GaAlPSb (space group I212121) by MACE-MPA-0 (machine-learned potential) -> shear modulus (Hill average) 33.05 GPa, Young's modulus (Hill average) 84.97 GPa, Poisson's ratio (Hill average) 0.285, Vickers hardness (empirical estimate) 4.991 GPa, longitudinal speed of sound in a polycrystal 5.143 km/s, transverse speed of sound in a polycrystal 2.818 km/s
CaO2 (space group Immm), at 2.5 GPa by HSE06+BSE -> binding energy of the lowest direct exciton 2.055 eV